{"formula": "Ba8Ag2Au3", "sg": "Cmmm", "xc": "r2SCAN", "minimum barium–gold bond distance d_min [Å]": 3.39, "minimum barium–silver bond distance d_min [Å]": 3.47}
{"formula": "Na3CeV2Se6", "sg": "C2/m", "xc": "r2SCAN", "minimum vanadium–selenium bond distance d_min [Å]": 2.64, "minimum cerium–selenium bond distance d_min [Å]": 2.86, "minimum sodium–selenium bond distance d_min [Å]": 2.87}
{"formula": "Ag3CrF7", "sg": "Cmmm", "xc": "r2SCAN+U", "minimum chromium–fluorine bond distance d_min [Å]": 1.90, "minimum silver–fluorine bond distance d_min [Å]": 2.18}
{"formula": "Ac2TiN3H", "sg": "Immm", "xc": "r2SCAN", "minimum titanium–hydrogen bond distance d_min [Å]": 1.92, "minimum titanium–nitrogen bond distance d_min [Å]": 2.03, "minimum actinium–nitrogen bond distance d_min [Å]": 2.66}
{"formula": "KNaPbF6", "sg": "P-31c", "xc": "r2SCAN", "minimum lead–fluorine bond distance d_min [Å]": 2.08, "minimum sodium–fluorine bond distance d_min [Å]": 2.30, "minimum potassium–fluorine bond distance d_min [Å]": 2.67}
{"formula": "Sr2YCu2MnO7", "sg": "Ima2", "xc": "r2SCAN+U", "minimum manganese–oxygen bond distance d_min [Å]": 1.86, "minimum copper–oxygen bond distance d_min [Å]": 1.92, "minimum yttrium–oxygen bond distance d_min [Å]": 2.38, "minimum strontium–oxygen bond distance d_min [Å]": 2.47}
{"formula": "ZrTiNb2", "sg": "P4mm", "xc": "r2SCAN", "closest Nb–Nb contact distance [Å]": 2.81, "minimum titanium–niobium bond distance d_min [Å]": 2.83, "minimum zirconium–niobium bond distance d_min [Å]": 3.01}
{"formula": "Rb2AuCl", "sg": "Cmcm", "xc": "r2SCAN+rVV10", "closest Au–Au contact distance [Å]": 2.92, "minimum rubidium–chlorine bond distance d_min [Å]": 3.18}
{"formula": "Zn3Ga2Cr12Se24", "sg": "I-4m2", "xc": "r2SCAN", "minimum gallium–selenium bond distance d_min [Å]": 2.41, "minimum zinc–selenium bond distance d_min [Å]": 2.45, "minimum chromium–selenium bond distance d_min [Å]": 2.48}
{"formula": "UIrS4", "sg": "P2/m", "xc": "r2SCAN+rVV10", "minimum iridium–sulfur bond distance d_min [Å]": 2.41, "minimum uranium–sulfur bond distance d_min [Å]": 2.57}
{"formula": "La2Pt4GaSb3", "sg": "P-4m2", "xc": "r2SCAN", "minimum platinum–gallium bond distance d_min [Å]": 2.60, "minimum platinum–antimony bond distance d_min [Å]": 2.60, "minimum lanthanum–antimony bond distance d_min [Å]": 3.45}
{"formula": "TiMoZn2", "sg": "P4/mmm", "xc": "r2SCAN", "minimum titanium–molybdenum bond distance d_min [Å]": 2.65, "closest Zn–Zn contact distance [Å]": 2.65}
{"formula": "EuCu3Mn4O12", "sg": "Im-3", "xc": "r2SCAN+U", "minimum manganese–oxygen bond distance d_min [Å]": 1.92, "minimum copper–oxygen bond distance d_min [Å]": 1.95, "minimum europium–oxygen bond distance d_min [Å]": 2.55}
{"formula": "Fr3VCl6·4H2O", "sg": "Immm", "xc": "r2SCAN+U", "minimum oxygen–hydrogen bond distance d_min [Å]": 0.99, "minimum vanadium–oxygen bond distance d_min [Å]": 1.99, "minimum hydrogen–chlorine bond distance d_min [Å]": 2.07, "minimum vanadium–chlorine bond distance d_min [Å]": 2.38, "minimum francium–chlorine bond distance d_min [Å]": 3.53}
{"formula": "Ti2NiP2", "sg": "P6_3/mmc", "xc": "r2SCAN", "minimum nickel–phosphorus bond distance d_min [Å]": 2.11, "minimum titanium–phosphorus bond distance d_min [Å]": 2.47}
{"formula": "MgPd6Te2", "sg": "P-62m", "xc": "r2SCAN", "minimum magnesium–palladium bond distance d_min [Å]": 2.60, "minimum palladium–tellurium bond distance d_min [Å]": 2.63}
{"formula": "La2MoN4", "sg": "P2_1/c", "xc": "r2SCAN", "minimum molybdenum–nitrogen bond distance d_min [Å]": 1.82, "minimum lanthanum–nitrogen bond distance d_min [Å]": 2.38}
{"formula": "La2CoRu2", "sg": "Immm", "xc": "r2SCAN", "minimum cobalt–ruthenium bond distance d_min [Å]": 2.47, "minimum lanthanum–ruthenium bond distance d_min [Å]": 3.05}
{"formula": "RaCa2As2", "sg": "P-3m1", "xc": "r2SCAN+rVV10", "minimum calcium–arsenic bond distance d_min [Å]": 2.95, "minimum radium–arsenic bond distance d_min [Å]": 3.55}
{"formula": "Ca2Sc4P3O2", "sg": "I4/mmm", "xc": "r2SCAN", "minimum scandium–oxygen bond distance d_min [Å]": 2.12, "minimum calcium–oxygen bond distance d_min [Å]": 2.38, "minimum scandium–phosphorus bond distance d_min [Å]": 2.72}
{"formula": "PdAu4Al", "sg": "Amm2", "xc": "r2SCAN", "minimum gold–aluminum bond distance d_min [Å]": 2.69, "minimum palladium–aluminum bond distance d_min [Å]": 2.74, "minimum palladium–gold bond distance d_min [Å]": 2.77, "closest Au–Au contact distance [Å]": 2.82}
{"formula": "Ba2GaSnSe5", "sg": "Cmc2_1", "xc": "r2SCAN+rVV10", "minimum gallium–selenium bond distance d_min [Å]": 2.37, "minimum tin–selenium bond distance d_min [Å]": 2.64, "minimum barium–selenium bond distance d_min [Å]": 3.23}
{"formula": "ZnIn2TeS3", "sg": "P1", "xc": "r2SCAN+rVV10", "minimum zinc–sulfur bond distance d_min [Å]": 2.34, "minimum indium–sulfur bond distance d_min [Å]": 2.48, "minimum zinc–tellurium bond distance d_min [Å]": 2.64}
{"formula": "CaNi2Ge2", "sg": "I4/mmm", "xc": "r2SCAN", "minimum nickel–germanium bond distance d_min [Å]": 2.34, "minimum calcium–germanium bond distance d_min [Å]": 3.15}